Task: estimate the rev-vdW-DF2 result for WMo3S4Se2Te2 (space group P3m1) (P3m1 order with 8% unlike pairs).
Answer: energy relative to the P3m1 ordering with 0% unlike pairs -1.269 meV per atom

Task: estimate the LDA result for HgPbS2 (space group P-4m2).
Answer: calculated Eg 0.5 eV

Q: What does r²SCAN+rVV10 give for ReFeCoGe (space group No. 216)?
A: The mean atomic volume is 12 Å3/atom.

Q: What does r2SCAN give for rock salt cadmium monosulfide (+3.6% biaxial strain in (111), no Poisson relaxation)?
A: The elastic strain energy is 26.91 meV per atom and the average in-plane stress (σxx + σyy)/2 (tensile > 0) is 5.809 GPa.

Q: What does GFN1-xTB (tight binding) give for ordered In0.25Ga0.25Al0.5P0.5Sb0.25As0.25 (space group No. 8) (-1% equibiaxial strain in (010))?
A: The mean atomic volume is 23 Å3/atom.

Q: What does LDA give for SnSO3 (space group No. 11)?
A: The directionally averaged hole effective mass (harmonic mean) is 2.179 m_e.

Q: What does r2SCAN give for Al2OTe2 (space group No. 44)?
A: The conduction-band effective mass is 0.40 m_e.

Q: What does PBEsol give for NaLiZnTe2 (space group No. 156) (+3% biaxial strain in (0001), no Poisson relaxation)?
A: The directionally averaged hole effective mass (harmonic mean) is 0.335 m_e, the elastic strain energy is 9.846 meV per atom and the average in-plane stress (σxx + σyy)/2 (tensile > 0) is 2.072 GPa.